First-principles data

Formula, System, Functional, Remark, Result
amorphous oxide with a metal composition of In:Ga:Zn = 5:1:3, "O atom (bonded to 2 In and 1 Ga at 1.90 to 2.14 Å), defect-free, quenched sample 3", r2SCAN meta-GGA, such values missed their lab check; a learned potential made the glass, NQCC C_Q for ¹⁷O -3.90 MHz; EFG asymmetry parameter η 0.86
W(110) whose terrace holds 0.9 F atoms per nm², "etch step *WF3 + *F → WF4(g) (the W is an adatom, and takes F from the terrace), 1.13 nm² cell", r²SCAN+rVV10, not checked against measurements, E_act 1.06 eV; E_TS − E_products(ads) 0.74 eV